Relaxed structures from a DFT study of P on As's site at the Ga core of the 30° Shockley partial in GaAs (F-43m)

They can include metastable forms and reference structures, such as a clean host or a free molecule. Learned potentials proposed many of the starting structures, and made any amorphous part.

The defect in the dipole's cell (As287Ga288P), relaxed in r2SCAN:
576
Lattice="21.4436 -19.6645 0.9696 20.3312 19.6645 -0.8532 0 0 16.0337" pbc="T T T"
As 12.498 9.408 -0.36
Ga 28.72 10.222 -0.287
As 17.196 6.133 -0.183
As 24.15 6.122 -0.152
Ga 19.517 6.943 -0.151
Ga 26.456 6.935 -0.206
As 19.488 9.396 -0.163
As 26.424 9.387 -0.21
Ga 14.833 10.216 -0.233
Ga 21.805 10.206 -0.157
As 14.858 12.675 -0.205
Ga 24.115 13.477 -0.15
As 21.912 2.852 -0.072
Ga 17.261 3.683 -0.118
Ga 24.217 3.67 -0.098
As 21.806 12.661 -0.122
Ga 17.19 13.485 -0.132
As 24.138 15.931 -0.075
Ga 22.024 0.401 0.045
As 17.254 15.941 -0.046
Ga 19.584 16.776 -0.019
As 12.969 -0.457 0.142
Ga 15.214 0.414 0.053
Ga 26.86 -2.857 0.237
Ga 12.987 -2.918 0.288
As 29.297 -6.935 0.401
As 31.645 -3.586 0.395
Ga 10.729 -6.306 0.47
Ga 31.626 -6.067 0.495
As 10.757 -3.897 0.476
As 8.391 -7.008 0.596
Ga 6.1 -2.9 0.72
Ga 34.002 -2.809 0.861
As 6.141 -0.426 0.86
Ga 3.903 0.444 0.967
As 41.226 -0.425 1.099
Ga 38.936 0.408 1.161
As 4.221 2.886 1.204
As 34.164 -0.367 1.279
Ga 6.582 3.689 1.268
As 6.638 6.146 1.369
Ga 34.489 3.745 1.505
As 34.526 6.188 1.535
Ga 8.984 6.932 1.557
Ga 11.335 10.255 1.62
As 11.427 2.81 1.683
As 32.19 2.994 1.674
As 13.69 6.132 1.722
Ga 29.907 6.995 1.672
As 29.887 9.434 1.695
As 9.583 -0.622 1.764
Ga 13.743 3.676 1.798
Ga 27.678 3.678 1.85
As 27.62 6.134 1.79
Ga 16.019 6.946 1.806
As 16.004 9.401 1.786
As 22.96 9.389 1.843
Ga 18.329 10.212 1.847
Ga 25.269 10.2 1.805
As 25.262 12.652 1.835
As 18.433 2.858 1.91
As 25.381 2.856 1.91
Ga 20.745 3.673 1.921
As 20.679 6.125 1.863
Ga 22.992 6.936 1.853
As 18.343 12.667 1.876
Ga 20.662 13.486 1.894
As 23.217 -0.417 2.049
As 30.043 -0.409 1.954
Ga 25.519 0.403 2.009
As 20.711 15.942 1.977
Ga 23.026 16.774 1.958
As 16.277 -0.415 2.114
Ga 11.766 0.397 2.075
Ga 18.575 0.409 2.069
As 18.73 -16.791 2.209
Ga 21.041 -15.958 2.176
As 21.042 -3.684 2.19
Ga 16.408 -2.868 2.217
Ga 23.354 -2.868 2.192
As 21.106 -13.503 2.251
Ga 16.497 -12.67 2.312
Ga 23.426 -12.684 2.261
As 16.501 -10.22 2.335
As 23.45 -10.227 2.289
Ga 18.81 -9.405 2.29
Ga 25.775 -9.413 2.332
As 18.788 -6.953 2.274
As 25.768 -6.956 2.306
Ga 21.1 -6.137 2.257
As 14.116 -3.705 2.307
As 28.052 -3.678 2.284
Ga 30.373 -2.821 2.32
Ga 14.154 -6.159 2.352
Ga 28.094 -6.134 2.378
Ga 9.556 -3.011 2.408
Ga 32.171 0.653 2.376
As 30.454 -10.257 2.485
Ga 11.873 -9.442 2.467
As 11.86 -6.999 2.496
As 32.796 -6.934 2.536
Ga 7.233 -6.202 2.615
As 7.251 -3.757 2.67
Ga 7.495 0.415 2.747
Ga 35.139 -6.151 2.758
As 35.193 -3.694 2.844
Ga 37.55 -2.896 2.94
As 2.834 -0.425 2.976
Ga 0.55 0.42 3.037
As 37.792 -0.441 3.148
Ga 35.509 0.364 3.244
As 7.797 2.829 3.26
As 35.617 2.854 3.459
Ga 10.171 3.589 3.609
As 10.166 6.074 3.595
Ga 33.378 6.988 3.56
Ga 31.083 3.845 3.689
As 31.049 6.261 3.679
Ga 12.495 6.933 3.7
As 12.504 9.408 3.653
Ga 28.73 10.222 3.72
As 14.927 2.855 3.846
As 28.841 2.86 3.841
As 17.191 6.127 3.827
Ga 26.463 6.948 3.8
As 26.424 9.399 3.802
Ga 14.841 10.221 3.783
As 14.85 12.682 3.808
As 21.914 2.861 3.938
Ga 17.253 3.674 3.894
Ga 24.219 3.672 3.909
As 24.158 6.125 3.855
Ga 19.514 6.941 3.86
As 19.49 9.394 3.861
Ga 21.807 10.207 3.853
As 21.816 12.665 3.886
Ga 17.185 13.477 3.889
Ga 24.129 13.486 3.857
As 24.181 15.945 3.93
Ga 22.059 0.408 4.044
Ga 28.913 0.38 3.979
As 17.238 15.935 3.978
Ga 19.563 16.773 3.996
As 19.766 -0.415 4.064
As 26.627 -0.422 4.057
Ga 15.057 0.411 4.087
As 22.184 -16.783 4.173
Ga 17.578 -15.965 4.231
Ga 24.513 -15.952 4.185
As 17.577 -3.689 4.218
As 24.53 -3.691 4.22
Ga 19.878 -2.867 4.185
As 12.732 -0.435 4.198
As 17.639 -13.506 4.298
As 24.584 -13.497 4.269
Ga 19.949 -12.684 4.264
Ga 26.917 -12.683 4.332
As 19.965 -10.227 4.292
Ga 22.281 -9.41 4.289
As 15.327 -6.964 4.341
As 22.265 -6.955 4.271
Ga 17.63 -6.141 4.28
Ga 24.586 -6.144 4.295
Ga 12.94 -2.884 4.3
Ga 26.848 -2.866 4.253
As 13.048 -10.241 4.438
As 26.952 -10.222 4.351
Ga 15.348 -9.413 4.351
As 29.3 -6.932 4.409
As 31.661 -3.583 4.399
Ga 29.287 -9.405 4.46
Ga 10.669 -6.143 4.487
Ga 31.631 -6.066 4.501
As 10.636 -3.663 4.5
As 8.382 -6.994 4.604
Ga 6.169 -2.902 4.722
As 6.417 -0.438 4.817
Ga 34.041 -2.846 4.854
Ga 4.091 0.416 4.939
Ga 32.256 0.648 4.86
As 41.154 -0.426 5.129
Ga 38.866 0.413 5.203
As 4.249 2.874 5.202
As 34.38 -0.432 5.275
Ga 6.597 3.678 5.261
As 6.648 6.139 5.366
Ga 34.511 3.751 5.484
As 34.534 6.192 5.543
As 32.228 2.974 5.637
Ga 8.988 6.932 5.559
Ga 11.331 10.258 5.625
As 11.387 2.788 5.715
As 13.679 6.116 5.735
Ga 29.902 7.004 5.709
As 29.887 9.441 5.714
Ga 13.725 3.653 5.816
Ga 27.67 3.682 5.828
As 27.616 6.138 5.798
Ga 16.011 6.939 5.815
As 16.016 9.396 5.801
Ga 25.256 10.195 5.82
As 25.254 12.645 5.85
As 30.243 -0.352 5.948
As 18.439 2.861 5.916
As 25.374 2.856 5.919
Ga 20.746 3.684 5.932
As 20.675 6.14 5.878
Ga 22.991 6.937 5.857
As 22.942 9.387 5.862
Ga 18.358 10.186 5.899
As 18.349 12.648 5.889
Ga 20.662 13.485 5.898
Ga 18.594 0.411 6.041
Ga 25.482 0.402 6.047
As 20.718 15.941 5.975
Ga 23.033 16.779 5.952
As 16.303 -0.419 6.06
As 23.191 -0.42 6.075
As 18.716 -16.788 6.221
Ga 21.032 -15.956 6.188
As 21.039 -3.686 6.205
Ga 16.411 -2.871 6.21
Ga 23.35 -2.871 6.204
As 21.101 -13.5 6.261
Ga 16.504 -12.667 6.318
Ga 23.421 -12.676 6.271
As 16.503 -10.217 6.347
As 23.45 -10.22 6.298
Ga 18.811 -9.404 6.302
Ga 25.777 -9.405 6.343
As 18.787 -6.952 6.288
As 25.776 -6.947 6.314
Ga 14.16 -6.162 6.346
Ga 21.099 -6.139 6.269
As 14.119 -3.708 6.285
As 28.075 -3.659 6.289
Ga 30.402 -2.784 6.319
Ga 11.626 0.386 6.272
Ga 11.874 -9.445 6.441
As 11.864 -7.004 6.436
Ga 28.105 -6.12 6.384
As 30.453 -10.257 6.49
As 32.792 -6.932 6.547
Ga 7.225 -6.215 6.634
Ga 9.522 -3.009 6.625
As 7.224 -3.775 6.715
Ga 35.132 -6.147 6.779
As 35.176 -3.689 6.879
As 2.872 -0.418 6.915
Ga 7.35 0.434 6.948
Ga 37.528 -2.88 6.959
Ga 0.582 0.42 6.992
As 37.707 -0.42 7.203
As 9.516 -0.615 7.255
Ga 35.412 0.443 7.334
As 7.758 2.854 7.289
As 35.6 2.901 7.48
Ga 10.148 3.605 7.631
As 10.155 6.084 7.606
Ga 33.371 6.993 7.567
Ga 31.086 3.727 7.674
As 31.069 6.18 7.677
Ga 12.489 6.936 7.708
As 12.497 9.409 7.656
Ga 28.72 10.223 7.73
As 28.813 2.884 7.839
As 17.207 6.15 7.833
Ga 26.455 6.934 7.811
As 26.423 9.386 7.807
Ga 14.833 10.214 7.784
As 14.859 12.675 7.812
Ga 29 0.44 7.912
As 14.955 2.861 7.852
As 21.912 2.855 7.945
Ga 17.27 3.695 7.899
Ga 24.218 3.671 7.919
As 24.149 6.123 7.864
Ga 19.516 7.007 7.867
P 19.488 9.393 7.854
Ga 21.741 10.185 7.861
As 21.795 12.645 7.894
Ga 17.192 13.486 7.886
Ga 24.107 13.465 7.867
As 24.133 15.923 7.942
As 26.699 -0.41 8.033
As 17.253 15.942 7.971
Ga 19.583 16.777 7.998
As 19.723 -0.414 8.082
Ga 15.217 0.421 8.07
Ga 22.024 0.402 8.062
As 22.193 -16.784 8.172
Ga 17.579 -15.959 8.247
Ga 24.521 -15.955 8.182
As 17.561 -3.684 8.228
As 24.54 -3.683 8.226
Ga 19.865 -2.866 8.195
As 12.972 -0.453 8.158
As 17.638 -13.502 8.31
As 24.588 -13.499 8.268
Ga 19.949 -12.682 8.275
Ga 26.922 -12.694 8.334
As 19.969 -10.226 8.301
Ga 22.285 -9.408 8.299
As 22.272 -6.953 8.279
Ga 17.618 -6.139 8.29
Ga 24.592 -6.138 8.302
Ga 12.988 -2.915 8.304
Ga 26.861 -2.858 8.253
As 13.027 -10.221 8.446
As 26.952 -10.229 8.357
Ga 15.336 -9.412 8.36
As 15.312 -6.959 8.352
As 29.295 -6.935 8.418
As 31.644 -3.585 8.412
Ga 29.285 -9.409 8.467
Ga 10.729 -6.306 8.486
Ga 31.624 -6.066 8.512
As 10.758 -3.896 8.493
As 8.391 -7.008 8.612
Ga 6.096 -2.906 8.737
Ga 34 -2.808 8.878
As 6.139 -0.43 8.876
Ga 3.902 0.443 8.984
As 41.225 -0.424 9.116
Ga 38.935 0.411 9.177
As 4.22 2.885 9.221
As 34.163 -0.366 9.296
Ga 6.581 3.688 9.284
As 6.637 6.145 9.386
Ga 34.489 3.746 9.522
As 34.526 6.188 9.552
Ga 8.982 6.932 9.574
Ga 11.331 10.256 9.634
As 11.428 2.811 9.7
As 32.19 2.994 9.691
As 13.69 6.133 9.738
Ga 29.907 6.994 9.688
As 29.889 9.434 9.71
As 9.583 -0.622 9.781
Ga 13.745 3.677 9.814
As 27.621 6.133 9.806
Ga 16.018 6.947 9.82
As 16.017 9.402 9.793
As 22.945 9.389 9.849
Ga 18.357 10.19 9.802
Ga 25.259 10.2 9.814
As 18.433 2.861 9.927
As 25.381 2.856 9.926
Ga 20.741 3.683 9.93
Ga 27.679 3.677 9.866
As 20.674 6.14 9.869
Ga 22.991 6.937 9.87
As 18.347 12.652 9.883
As 25.26 12.651 9.852
Ga 20.659 13.486 9.908
As 30.043 -0.409 9.971
Ga 25.519 0.403 10.025
As 20.71 15.941 9.994
Ga 23.025 16.772 9.975
As 16.278 -0.413 10.13
As 23.218 -0.418 10.064
Ga 11.766 0.397 10.092
Ga 18.576 0.412 10.085
As 18.73 -16.79 10.225
Ga 21.042 -15.958 10.193
As 21.043 -3.684 10.207
Ga 16.409 -2.866 10.233
Ga 23.355 -2.869 10.209
As 21.106 -13.502 10.268
Ga 16.498 -12.67 10.329
Ga 23.426 -12.684 10.278
As 23.45 -10.227 10.306
Ga 18.81 -9.405 10.307
Ga 25.775 -9.413 10.35
As 18.789 -6.952 10.29
As 25.767 -6.956 10.323
Ga 21.101 -6.137 10.274
As 14.116 -3.703 10.323
As 28.052 -3.678 10.301
Ga 30.373 -2.821 10.338
As 16.501 -10.219 10.352
Ga 14.155 -6.158 10.368
Ga 28.093 -6.134 10.395
Ga 9.556 -3.011 10.424
Ga 32.17 0.654 10.393
As 30.452 -10.257 10.501
Ga 11.874 -9.442 10.483
As 11.861 -6.999 10.512
As 32.795 -6.933 10.552
Ga 7.232 -6.203 10.631
As 7.25 -3.758 10.686
Ga 35.137 -6.15 10.773
Ga 7.494 0.414 10.763
As 35.192 -3.693 10.86
Ga 37.548 -2.892 10.955
As 2.833 -0.426 10.993
Ga 0.549 0.42 11.053
As 37.791 -0.438 11.164
Ga 35.508 0.365 11.261
As 7.797 2.828 11.276
As 35.617 2.855 11.477
Ga 10.171 3.588 11.625
As 10.165 6.074 11.611
Ga 33.378 6.988 11.577
Ga 31.083 3.846 11.706
As 31.049 6.261 11.696
Ga 12.495 6.933 11.716
As 12.504 9.407 11.663
Ga 28.73 10.222 11.733
As 17.191 6.128 11.842
Ga 26.463 6.947 11.815
As 19.49 9.394 11.844
As 26.423 9.399 11.809
Ga 14.84 10.221 11.788
As 14.85 12.682 11.821
As 14.927 2.855 11.862
As 21.913 2.861 11.945
As 28.841 2.86 11.858
Ga 17.253 3.674 11.912
Ga 24.218 3.671 11.924
As 24.157 6.125 11.87
Ga 19.514 6.941 11.875
Ga 21.808 10.207 11.866
As 21.816 12.665 11.9
Ga 17.185 13.477 11.892
Ga 24.129 13.486 11.874
As 24.181 15.945 11.947
Ga 28.913 0.38 11.996
As 17.237 15.936 11.988
Ga 19.563 16.773 12.011
As 19.766 -0.415 12.08
As 26.627 -0.422 12.074
Ga 15.057 0.411 12.104
Ga 22.059 0.408 12.057
As 22.184 -16.783 12.19
Ga 17.578 -15.964 12.248
Ga 24.513 -15.952 12.202
As 17.577 -3.689 12.234
As 24.53 -3.691 12.237
Ga 19.879 -2.867 12.202
As 12.732 -0.435 12.215
As 17.639 -13.505 12.315
As 24.584 -13.497 12.286
Ga 19.949 -12.683 12.281
Ga 26.916 -12.684 12.349
As 19.965 -10.227 12.309
Ga 22.281 -9.41 12.307
As 22.265 -6.955 12.288
Ga 17.63 -6.141 12.296
Ga 24.586 -6.144 12.312
Ga 12.94 -2.884 12.316
Ga 26.848 -2.866 12.27
As 26.952 -10.222 12.368
Ga 15.348 -9.412 12.368
As 15.327 -6.964 12.357
As 29.3 -6.932 12.426
As 31.66 -3.583 12.417
As 13.048 -10.241 12.454
Ga 29.287 -9.405 12.477
Ga 10.669 -6.143 12.503
Ga 31.631 -6.066 12.517
As 10.636 -3.663 12.517
As 8.382 -6.994 12.62
Ga 6.169 -2.903 12.739
As 6.416 -0.438 12.834
Ga 34.041 -2.846 12.871
Ga 32.256 0.649 12.877
Ga 4.09 0.416 12.955
As 41.154 -0.426 13.146
Ga 38.866 0.414 13.22
As 4.249 2.874 13.219
As 34.38 -0.432 13.292
Ga 6.597 3.678 13.277
As 6.648 6.14 13.382
Ga 34.511 3.751 13.501
As 34.534 6.192 13.561
Ga 8.988 6.932 13.575
Ga 11.335 10.257 13.64
As 11.385 2.787 13.731
As 32.228 2.974 13.655
Ga 29.901 7.004 13.726
As 29.885 9.441 13.729
Ga 13.723 3.651 13.832
Ga 27.669 3.682 13.844
As 13.678 6.114 13.751
As 27.615 6.138 13.814
Ga 16.011 6.936 13.83
As 16.001 9.394 13.807
Ga 25.267 10.196 13.83
As 18.438 2.858 13.933
As 25.373 2.856 13.935
Ga 20.749 3.672 13.943
As 20.681 6.124 13.885
Ga 22.994 6.935 13.875
As 22.959 9.387 13.867
Ga 18.327 10.207 13.853
As 25.256 12.646 13.866
As 18.345 12.662 13.895
Ga 20.665 13.485 13.913
As 30.243 -0.351 13.965
As 20.718 15.942 13.991
Ga 23.034 16.781 13.968
As 16.302 -0.421 14.077
As 23.19 -0.42 14.09
Ga 18.593 0.409 14.058
Ga 25.481 0.402 14.064
As 18.716 -16.788 14.238
Ga 21.032 -15.956 14.205
As 21.039 -3.686 14.222
Ga 16.41 -2.873 14.226
Ga 23.35 -2.87 14.22
As 21.101 -13.5 14.278
Ga 16.503 -12.667 14.335
Ga 23.421 -12.676 14.288
As 23.451 -10.22 14.315
Ga 18.811 -9.404 14.319
As 18.787 -6.952 14.305
As 25.776 -6.946 14.332
Ga 21.098 -6.139 14.286
As 14.118 -3.71 14.301
As 28.076 -3.659 14.306
Ga 30.402 -2.784 14.336
Ga 11.626 0.385 14.289
As 16.502 -10.217 14.365
Ga 25.778 -9.405 14.36
Ga 14.16 -6.162 14.362
Ga 28.105 -6.12 14.402
As 30.456 -10.257 14.506
Ga 11.873 -9.445 14.457
As 11.863 -7.004 14.453
As 32.793 -6.932 14.563
Ga 9.523 -3.009 14.642
Ga 7.227 -6.214 14.65
As 7.225 -3.774 14.732
Ga 35.134 -6.148 14.793
As 35.177 -3.69 14.895
As 2.872 -0.417 14.931
Ga 37.529 -2.883 14.973
Ga 0.582 0.421 15.009
Ga 7.351 0.436 14.964
As 37.708 -0.422 15.219
As 9.516 -0.615 15.272
As 7.759 2.855 15.305
Ga 35.413 0.441 15.351
As 35.601 2.9 15.497
Ga 10.149 3.606 15.648
As 10.156 6.085 15.622
Ga 33.37 6.993 15.584
Ga 31.085 3.727 15.692
As 31.068 6.18 15.694
Ga 12.49 6.935 15.725
Ga 28.999 0.44 15.929
As 14.948 2.853 15.869
As 28.812 2.885 15.856
As 26.698 -0.409 16.05
As 19.723 -0.415 16.098
As 22.193 -16.784 16.189
Ga 24.522 -15.954 16.199
As 17.56 -3.685 16.245
As 24.54 -3.682 16.243
Ga 19.865 -2.866 16.211
Ga 17.579 -15.96 16.264
As 17.638 -13.502 16.327
As 24.588 -13.499 16.285
Ga 19.949 -12.682 16.292
As 19.969 -10.226 16.318
Ga 22.285 -9.408 16.316
As 22.271 -6.953 16.296
Ga 17.618 -6.139 16.307
Ga 24.592 -6.137 16.319
Ga 26.923 -12.693 16.351
As 26.955 -10.229 16.374
Ga 15.335 -9.412 16.377
As 15.311 -6.96 16.369
As 13.025 -10.221 16.463
Ga 29.288 -9.409 16.484
